Computed values

With DFT-r2SCAN, we obtain for Gd2O5Sr2 (R-3m, no. 166) a volume of 15.6 Å3/atom.

Calculations on HfN5NiY3 (R3m, no. 160) with DFT-r2SCAN yield a magnetic moment of 0.00 μB/atom.

With r2SCAN+rVV10, we obtain for PbSe4Sr3 (Cmcm, no. 63) a crystallographic density Dx of 5.45 g/cm³, an energy above the lowest-energy combination of other phases of 34 meV atom⁻¹ and a cohesive energy (E_coh) of 4.39 eV atom⁻¹.

Calculations on ZnGa2GeAs4 (I-42m) with DFT-r2SCAN yield a volume of 22.6 Å3/atom.

Calculations on CoMn3Ta2 (R-3m, no. 166) with DFT-r2SCAN yield a theoretical energy gap of 0.00 eV.

With r2SCAN+U, we obtain for FeTi(BO3)2 (P2/c) a largest atomic magnetic moment of 3.42 μ_B, a μ0M of 0.00 T and a FM stabilisation energy against the most favourable competing order of -17 meV per magnetic atom.

Calculations on cryolite-type DyF6K3 with DFT-r2SCAN yield a G-modulus of 14 GPa and a Young's modulus E of 37 GPa.

Calculations on BiINa2O6 (R-3, no. 148) with r2SCAN+rVV10 yield a G-modulus of 54.2 GPa and a Young's modulus E of 140 GPa.